Computed values

interfacial B at coincident Rh(111)/w-AlN(000-1) (N-terminated), most stable solute position, Γ = 1/0.75 atoms/nm², 4:3 interface supercell, twisted by 30°, AlN lattice strained -0.1% and -0.1%
functional: r2SCAN
remark: an idealized interface, with no sites tried inside the AlN
shortest B-N distance from the solute: 1.41 Å
shortest B-Rh distance from the solute: 1.94 Å
Bader charge of the B solute: 1.13 e
Voronoi volume of the B solute: 9.0 Å³

B segregated to the coincidence interface between Rh(111) and TiN(001), most stable solute position, Γ = 1/1.00 atoms/nm², 16:11 interface supercell, twisted by 4.3°, TiN lattice strained 2.4% and -0.8%
functional: r2SCAN
remark: an idealized interface, with no sites tried inside the TiN
shortest B-N distance from the solute: 1.42 Å
Bader charge of the B solute: 0.84 e
Voronoi volume of the B solute: 8.5 Å³